Simulation summary

| Compound | Symmetry | Case | Method | Remark | Result |
|---|---|---|---|---|---|
| 2H-aluminum nitride | - | substitutional Ta on the Al site (Ta$_\text{Al}$), charge 0, spin 1, about C3v symmetry, nucleus: Al with 4 N at 1.87 to 1.91 Å, 3.31 Å from the atom with the most spin, mean of 3 alike | HSE06 hybrid DFT | the sign means little, as η is near 1 | ²⁷Al nuclear quadrupole coupling constant (NQCC) 2.71 MHz; electric field gradient asymmetry parameter 0.91 |
| alpha-Al2O3 | R-3c | N on O's site next to interstitial Cu, charge +1, spin 1/2, about C1 symmetry, nucleus: Al with 5 O at 1.83 to 2.12 Å and 1 N at 1.88 Å, 2.8 Å from the atom with the most spin | r²SCAN on HSE06 geometries | - | ²⁷Al nuclear quadrupole coupling constant (NQCC) -8.20 MHz; Voronoi spin population of the atom 0.000 electrons |